Simulation summary

## Cr on Zr's site in free-standing monolayer 1T-ZrS2
DFT-HSE06 results
remark: a carrier spreads over the cell; such sites, shapes and spins missed their lab check
shortest Cr–S bond length, charge state 0: 2.47 Å
Bader charge of the Cr atom in charge state 0: 1.43 e